Computed values

Crystal, Symmetry, Functional, Result, experiment
rutile VO2, -, r2SCAN+U shifted to the HSE06 gap, long-wavelength index of refraction 2.75; high-frequency dielectric constant 7.58; real part of the complex refractive index at 589 nm 3.30; double refraction at long wavelengths 0.153; 589 nm birefringence 0.445; direct absorption edge (α = 1 μm⁻¹) 2.10 eV, "electronic permittivity = 9 (rutile, along c, 353 K, metallic phase, free-carrier contribution excluded, infrared lattice modes); VO2 (rutile, P42/mnm): refractive index = 1.332 (film, at 1500 nm, 338 K, metallic phase, CVD at 550 °C, 0.6 L/min O2, transmittance and reflectance fit)"
U2Ta6O19, Cmcm, r2SCAN+U shifted to the HSE06 gap, long-wavelength index of refraction 2.19; high-frequency dielectric constant 4.78; real part of the complex refractive index at 589 nm 2.27; double refraction at long wavelengths 0.103; 589 nm birefringence 0.138; direct absorption edge (α = 1 μm⁻¹) 2.48 eV, -
Li3Ni(CO3)(PO4), P2_1/m, r2SCAN+U shifted to the HSE06 gap, long-wavelength index of refraction 1.64; high-frequency dielectric constant 2.68; real part of the complex refractive index at 589 nm 1.65; double refraction at long wavelengths 0.092; 589 nm birefringence 0.097; νd 62, -
C6H5Ag2BrO5S, P2_1/c, r2SCAN+rVV10 shifted to the HSE06 gap, long-wavelength index of refraction 1.88; high-frequency dielectric constant 3.54; real part of the complex refractive index at 589 nm 1.94; double refraction at long wavelengths 0.203; 589 nm birefringence 0.231; νd 20, -
Tl2MnCl2F2, I4/mmm, r2SCAN+U+rVV10 shifted to the HSE06 gap, long-wavelength index of refraction 2.00; high-frequency dielectric constant 4.01; real part of the complex refractive index at 589 nm 2.06; double refraction at long wavelengths 0.050; 589 nm birefringence 0.061; νd 23, -
La2Zn2O5, Pnma, r2SCAN shifted to the HSE06 gap, long-wavelength index of refraction 2.02; high-frequency dielectric constant 4.07; real part of the complex refractive index at 589 nm 2.06; double refraction at long wavelengths 0.033; 589 nm birefringence 0.035; νd 36, -
EuInCl3, Cmcm, r2SCAN+rVV10 shifted to the HSE06 gap, long-wavelength index of refraction 1.91; high-frequency dielectric constant 3.64; real part of the complex refractive index at 589 nm 1.99; double refraction at long wavelengths 0.042; 589 nm birefringence 0.071; direct absorption edge (α = 1 μm⁻¹) 2.44 eV, -
C13H19NO4, P2_1, r2SCAN+rVV10 shifted to the HSE06 gap, long-wavelength index of refraction 1.67; high-frequency dielectric constant 2.80; real part of the complex refractive index at 589 nm 1.70; double refraction at long wavelengths 0.129; 589 nm birefringence 0.143; νd 39, -
Cs2KLuF6, I4/m, r2SCAN shifted to the HSE06 gap, long-wavelength index of refraction 1.46; high-frequency dielectric constant 2.14; real part of the complex refractive index at 589 nm 1.47; double refraction at long wavelengths 0.000; 589 nm birefringence 0.000; νd 100, -
Sr8Mg3FeMo4O24, C2/m, r2SCAN+U shifted to the HSE06 gap, long-wavelength index of refraction 2.35; high-frequency dielectric constant 5.53; real part of the complex refractive index at 589 nm 2.22; double refraction at long wavelengths 0.167; 589 nm birefringence 0.256; direct absorption edge (α = 1 μm⁻¹) 1.29 eV, -
CsCaIBr2, I4/mcm, r2SCAN+rVV10 shifted to the HSE06 gap, long-wavelength index of refraction 1.79; high-frequency dielectric constant 3.20; real part of the complex refractive index at 589 nm 1.83; double refraction at long wavelengths 0.026; 589 nm birefringence 0.030; νd 31, -
CsKIBr, R3m, r2SCAN+rVV10 shifted to the HSE06 gap, long-wavelength index of refraction 1.68; high-frequency dielectric constant 2.82; real part of the complex refractive index at 589 nm 1.71; double refraction at long wavelengths 0.009; 589 nm birefringence 0.010; νd 31, -
Ba5Ge2Te2, Cmce, r2SCAN+rVV10 shifted to the HSE06 gap, long-wavelength index of refraction 3.24; high-frequency dielectric constant 10.5; real part of the complex refractive index at 589 nm 3.43; double refraction at long wavelengths 0.274; 589 nm birefringence 0.350; direct absorption edge (α = 1 μm⁻¹) 0.81 eV, -
CaMn2O4, Fddd, r2SCAN+U shifted to the HSE06 gap, long-wavelength index of refraction 2.04; high-frequency dielectric constant 4.16; real part of the complex refractive index at 589 nm 2.10; double refraction at long wavelengths 0.317; 589 nm birefringence 0.354; νd 25, "CaMn2O4 (marokite, Pbcm): refractive index = 2.1 (single crystal, at 589 nm, least principal value, approximate value)"
Cd4SiSe6, Cc, r2SCAN+rVV10 shifted to the HSE06 gap, long-wavelength index of refraction 2.54; high-frequency dielectric constant 6.46; real part of the complex refractive index at 589 nm 2.83; double refraction at long wavelengths 0.027; 589 nm birefringence 0.050; direct absorption edge (α = 1 μm⁻¹) 2.00 eV, -
LiBaGdO3, Cmcm, r2SCAN shifted to the HSE06 gap, long-wavelength index of refraction 1.92; high-frequency dielectric constant 3.70; real part of the complex refractive index at 589 nm 1.96; double refraction at long wavelengths 0.049; 589 nm birefringence 0.054; νd 38, -